Within PBEsol on HSE06 geometries, the Al-S pair (Al$_{Hf}$–S$_{O}$) in monoclinic HfO$_{2}$ (space group P2$_{1}$/c, No. 14) (charge 0, spin 1/2, on the O site with 3 Hf at a mean 2.08 Å, about C1 symmetry, nucleus: Al with 4 O at 1.76 to 2.09 Å and 1 S at 2.25 Å, part of the defect, 2.25 Å from the atom with the most spin) (remark: this charge is never the stable one; the isotropic part lacks core polarization) is found to have a ²⁷Al isotropic hyperfine coupling constant of -8.36 MHz and a ²⁷Al dipolar hyperfine coupling b (A$_{∥}$ = a$_{iso}$ + 2b) of 0.68 MHz.